Calculated properties

compound  case  functional  remark  Rh–O distance in the transition state, breaking bond [Å]  O-H bond length in the transition state (forming bond) [Å]  ν‡ (magnitude of the imaginary frequency, fixed slab) [cm-1]  Q_ads^TS (Bader, net) [e]  zero-point vibrational energy correction to the forward reaction barrier [eV]
reaction Rh(hfac)(CO)2* + H* → Rh(CO)2* + Hhfac* on Rh(111)  Hhfac: hexafluoroacetylacetone (enol), hfac: hexafluoroacetylacetonate  rev-vdW-DF2  the saddle is only one stage's, and another may be higher; DFT didn't follow the whole path  2.94  0.98  49  -0.78  0.11